DFT results

Q: What does SevenNet-0 (machine-learned potential) give for Cs2 H5 Na1 Nb1 O1 (space group I4mm, tetragonal) (remark: without LO-TO splitting)?
A: The highest zone-center phonon frequency is 1735 cm-1.

Task: estimate the PBEsol result for Al2 As5 In4 P1 (space group P3m1, trigonal).
Answer: bulk modulus 62 GPa

Q: What does SevenNet-l3i5 (machine-learned potential) give for Al1 As2 Ga1 Pd10 (space group I4/mmm, tetragonal)?
A: The formation energy is -0.5 eV/atom.

Task: estimate the MACE-MPA-0 (machine-learned potential) result for Ba1 O6 Pb1 Ta2 (space group P4/mmm, tetragonal) (biaxially strained by +1% in the (001) plane).
Answer: volume 14 Å³/atom

Q: What does r2SCAN give for Ag1 Cu5 P1 (space group P4/mmm, tetragonal) (under biaxial strain of +2.4% in the (100) plane, other dimensions fixed)?
A: The mean distance to the nearest neighbour is 2.449 Å, the shortest distance from Ag to its first shell of neighbours is 2.690 Å and the longest distance from Ag to its first shell of neighbours is 2.763 Å.

Task: estimate the PBEsol result for Co2 Cu1 Nb1 Ti1 (space group Ama2, orthorhombic).
Answer: bulk modulus 192 GPa

Q: What does r2SCAN give for Ge3 H3 Lu1 O6 (space group R3m, rhombohedral)?
A: The formation energy is -1.5 eV/atom.

Q: What does r2SCAN give for BaCaSi4 (space group P6/mmm)?
A: The formation energy is -0.4 eV/atom.

Task: estimate the LDA result for Mn1 Pd6 Rh1 (space group P4/mmm, tetragonal) (remark: doubtful).
Answer: density of states within about 0.4 eV of the Fermi level 1.367 states/eV per atom and largest spin moment on one atom 3.886 μB

Q: What does MACE-MPA-0 (machine-learned potential) give for Ni2 Si5 Zr1 (space group I4/mmm, tetragonal)?
A: The shear modulus (Hill average) is 41.27 GPa, the Young's modulus (Hill average) is 110.2 GPa, the elastic constant C11 is 223.1 GPa, the elastic constant C12 is 141.1 GPa, the elastic constant C13 is 74.26 GPa and the elastic constant C33 is 104.7 GPa.

Q: What does LDA give for Cu1 P2 Zr1 (space group P4/nmm, tetragonal) (at 1.5 gigapascals)?
A: The density of states within about 0.2 eV of the Fermi level is 0.325 states/eV per atom.

Task: estimate the PET-OMat-S (machine-learned potential) result for Cr8Sn (space group I4/mmm).
Answer: lowest optical phonon at the zone centre (negative if imaginary) -89.61 cm⁻¹

Q: What does M06-SX give for TaCl3Br (space group C2/m)?
A: The theoretical band gap is 2.4 eV.

Q: What does LDA give for C1 Cd1 Cr2 (space group Cm, monoclinic) (spin spiral, turn angle 120°) (remark: doubtful)?
A: The largest spin moment on one atom is 0.001 μB and the energy relative to the parallel start is -0.001 meV per Cr atom.

Q: What does PBEsol give for As1 Au3 Se3 (space group R3c, rhombohedral)?
A: The mean electron effective mass is 0.21 m_e.

Task: estimate the r2SCAN result for Nb3CrC3 (space group R3m) (+1.5% biaxial strain in the (0001) plane).
Answer: volume 12 Å³/atom